Simulation summary

HfZrO$_4$ (Pc), $\mathrm{Al_{Zr}}$–$\mathrm{Ti_{Hf}}$ complex, polar orthorhombic phase, Hf and Zr in alternate (001) planes, charge 0, spin 1/2, about C1 symmetry, nucleus: Ti with 7 O at 1.89 to 2.60 Å, part of the defect, 3.21 Å from the atom with the most spin by PBEsol on HSE06 geometries (remark: transition-metal guests' couplings missed their lab check; a lower, rearranged state exists) -> ⁴⁷Ti isotropic hyperfine coupling constant 0.39 MHz, axial component of the ⁴⁷Ti hyperfine tensor, (A∥ − a$_{iso}$)/2 -0.18 MHz